Task: estimate the PBEsol on rescaled r2SCAN geometries result for a single S atom inserted into amorphous Ru50Ta50 (in one cell, at the highest saddle of the easiest endless path, with nearby atoms Ru 2.15, Ru 2.21, Ta 2.37, Ru 2.38, Ta 2.52, Ta 2.55, Ta 2.71 Å away, without zero-point energy) (remark: not checked against measurements; the chain of hops may not join up in DFT; for H in metallic glasses such barriers are mostly above the measured ones; a learned potential made the glass).
Answer: activation energy of permeation (per atom, from triplet S2 gas) -0.20 eV and activation energy of diffusion 2.16 eV

Q: What does ωB97M-V//ωB97X-D3(BJ) give for the reactant complex of the gas-phase abstraction Pt(CH3)2(cod) + F → Pt(cyclo[CH2CH2CHCHCH2CHCHCH])(CH3)2 + HF (doublet; cod: 1,5-cyclooctadiene) (remark: not checked against measurements)?
A: The enthalpy at 298 K relative to the separated reactants is -186.9 kJ/mol.

Task: estimate the harmonic transition-state theory on optB88-vdW//rev-vdW-DF2 result for the elementary step Al(CH3)2Cl(ads) → Al(CH3)2(ads) + Cl(ads) on NiAl(110) terminated by both Al and Ni, at a 1-dimethylamino-2-propoxide precoverage of 2.4 nm⁻² (1.64 nm² cell, dmap: 1-dimethylamino-2-propoxide) (remark: the same calculation in rev-vdW-DF2 missed its lab check on clean surfaces' barriers; the layer has a lower arrangement that the search missed; any barrier to entering the layer is left out; may be too fast, as any rise to the separated fragments isn't counted).
Answer: log10 of the reaction probability per collision from the gas (300 °C, if the layer doesn't block it) -1.6

Task: estimate the RPBE//r2SCAN+rVV10 result for the reaction H(surface) + 1/2 I2(g) → I(surface) + 1/2 H2(g) on 4H-SiC(0001), with one H on each top Si atom, after replacing 3.1 H per nm² by I (0.98 nm² cell) (remark: r2SCAN+rVV10 missed its lab check on metals; on the hexagonally stacked one of this polytype's two terraces).
Answer: mean reaction energy (from zero up to this coverage) -0.42 eV

Q: What does r2SCAN + T-matrix and Boltzmann transport give for a Ga atom occupying a Zn lattice site in cubic ZnTe (q = +1, without phonon-carrier scattering) (remark: this method missed its lab check on dopants that give free carriers; the defect's scattering is probably a little low)?
A: The threshold defect concentration (lowering the lattice thermal conductivity at 300 K by 10%) is 2.1e+20 cm⁻³.

Task: estimate the CCSD(T)//ωB97X-D3(BJ) result for the gas-phase dissociative electron attachment e⁻ + VH(NHMe)3 → V(NHMe)3 + H⁻ (remark: not checked against measurements; some of this molecule's thresholds have a large triples correction).
Answer: thermochemical threshold energy at 0 K 1.86 eV

Task: estimate the transition-state theory on r2SCAN+rVV10 with PBEsol's prefactor result for a single Sn adatom at a B step (with a triangular microfacet) of Pd(111) (remark: this method missed its lab check on barriers; the slab's magnetism may be an artefact).
Answer: rate per path of hopping along the step's foot (25 °C) 17000 s⁻¹, rate per path of hopping along the step's foot (100 °C) 720000 s⁻¹, rate per path of hopping along the step's foot (250 °C) 5e+07 s⁻¹ and rate per path of hopping along the step's foot (400 °C) 5.2e+08 s⁻¹

Q: What does ωB97M-V//r2SCAN+rVV10 give for the etch reaction CaF2(s) + H(Me2amd)(g) → CaF(Me2amd)(g) + HF(g) (Me2amd = N,N'-dimethylacetamidinate) of bulk CaF2 (space group Fm-3m) (remark: only r2SCAN+rVV10 has a lab check's verdict)?
A: The overall reaction energy per atom removed is 4.81 eV.